Calculated properties

Within PBEsol on HSE06 geometries, Be_Ga–V_As in GaAs (charge -1, spin 1/2, about Cs symmetry, nucleus: As with 4 Ga at 2.44 to 2.52 Å, 5.95 Å from the atom with the most spin, mean of 2 alike) (remark: this charge is never the stable one; the isotropic part lacks core polarization; in a test radical the isotropic part was over 25% off the all-electron value) is found to have an A_iso(⁷⁵As) of 122 MHz and a ⁷⁵As anisotropic HFCC (A∥ − A_iso)/2 of 6.41 MHz.